V_Ge near the fully strained Si0.75Ge0.25/Si(001) heterointerface (0.7 Å into the Si0.75Ge0.25 from interface 1, at a site bonded to 4 Si) was studied in HISS (remark: one site in one model; the defect moves or rebonds away from this site; the same calculation in HSE06 missed its lab check), where its ε(-1/-2) − E_VBM, Si0.75Ge0.25 equals 1.06 eV. Within DFT (r2SCAN), a Si dangling bond (backed by three Si, a centre of the Pb family) near the interface of SiO2 layer on Si0.75Ge0.25(110) strained to match silicon in-plane (0.8 Å into the Si0.75Ge0.25 from interface 2) (remark: one site in one model; one charge is only metastable; the same calculation in HSE06 failed its lab check on Si and SiC) is found to have an ε(+1/0) − E_VBM, Si0.75Ge0.25 of -0.23 eV and an ε(0/-1) − E_VBM, Si0.75Ge0.25 of 0.62 eV. an O vacancy near the interface of HfO2/SiO2 on Si0.75Ge0.25(001) strained to Si (0.1 Å into the amorphous SiO2 from interface 1, the upper (001) face of Si0.75Ge0.25 against SiO2, at a site bonded to 2 Si) was studied in HISS (remark: one site in one model; one charge is only metastable; the same calculation in HSE06 missed its lab check), where its ε(0/-1) − E_VBM, Si0.75Ge0.25 equals 3.16 eV, its ε(0/-2) − E_VBM, Si0.75Ge0.25 equals 2.37 eV and its ε(-1/-2) − E_VBM, Si0.75Ge0.25 equals 1.58 eV.